compound & system & method & remark & quadrupole coupling C_Q of ²H [MHz] & field-gradient asymmetry η \\
\hline
low-density amorphous InGaZnO$_{4}$ (4.75 g/cm³) & H atom (neighbours In at 1.70 Å (which has 3 O); nearest O at 3.18 and 3.24 Å; H at 2.27 Å) at an O vacancy holding two H (charge 0; as two H on metals; the missing O was bonded to 2 In and 1 Ga; nearest metals Ga at 1.9 Å, In at 2.3 Å, In at 2.3 Å, In at 3.5 Å and Zn at 4.0 Å) & HSE06 on r2SCAN geometries & such values missed their lab check, which had only other elements; a learned potential made the glass & 0.067 & 0.01 \\